DFT results

Compound, Space group, Case, Theory, Remark, Result
YAl3N4, Cm, "point defect B_i, ordered alloy", DD-RSH-CAM, a lower state may be missing; a charge may not be stable; this method missed its lab check, (0/+) defect level above the top of the valence band 3.66 eV; (0/+) defect level below the bottom of the conduction band 0.61 eV; (-/0) defect level above the top of the valence band 3.70 eV; (-/0) defect level below the bottom of the conduction band 0.57 eV
2H-tungsten diselenide, P63/mmc, point defect Sn_W, r²SCAN+rVV10 with HSE06 band edges, -, (0/+) defect level above the top of the valence band 0.12 eV; (0/+) defect level below the bottom of the conduction band 1.38 eV; (-/0) defect level above the top of the valence band 0.57 eV; (-/0) defect level below the bottom of the conduction band 0.93 eV; (2-/-) defect level above the top of the valence band 1.07 eV; (2-/-) defect level below the bottom of the conduction band 0.44 eV
ordered InAs0.25P0.75, P-43m, "point defect Ti_i, ordered alloy", HSE06 hybrid DFT, a lower state may be missing; less sure for a partly filled d or f shell; a charge may not be stable; this method missed its lab check, (3+/4+) defect level above the top of the valence band 0.04 eV; (3+/4+) defect level below the bottom of the conduction band 1.10 eV
alpha-Si3N4, P31c, "B on Si's site, on the 6c site with 4 N neighbours at a mean 1.73 Å", HSE06 hybrid DFT, the host's gap may be too narrow; not checked against measurements, (-/0) defect level above the top of the valence band 0.90 eV; (-/0) defect level below the bottom of the conduction band 5.23 eV